First-principles data

Within DD-r²SCANH, Te<sub>Br</sub> (site 2 of 2) in FeZrBr<sub>6</sub> (space group C2/m, no. 12) (substitution level 1/24) (remark: doubtful: the run may have ended in a false, metastable or unconverged electronic or spin state) is found to have a largest local magnetic moment (spin contribution) of 3.720 μB.
Within LDA, Zr<sub>Te</sub><sup>×</sup> (next to 4 Zr) in a sheet of ZrTe<sub>3</sub> (zirconium tritelluride) (32 atoms per supercell) (remark: doubtful) is found to have a work function φ of 5.18 eV.
A neutral Ga-on-In antisite in InGaAlSb3 (space group Cm) (36-atom cell) was studied in HSE, where its calculated largest spacing between adjacent energy levels near the Fermi level equals 1.001 eV and its calculated energy of the lowest unoccupied state relative to the highest occupied state equals 1.001 eV.
Within PET-OMat-S+D3(BJ) (machine-learned potential), Sr<sub>3</sub>P<sub>2</sub> (strontium phosphide) (space group P-3m1, no. 164) is found to have a cell volume per atom of 29.7 Å³ per atom.